Simulation summary

## BN (F-43m, No. 216), point defect Si_B, charge 0, spin 1/2, about C3v symmetry, nucleus: B with 4 N at 1.54 to 1.58 Å, 2.62 Å from the atom with the most spin, mean of 3 alike
r2SCAN on HSE06 geometries results
remark: this charge is never the stable one; the cell is far too small for this state
nuclear quadrupole coupling constant of ¹¹B: 0.49 MHz
Voronoi spin population of the atom: 0.011 electrons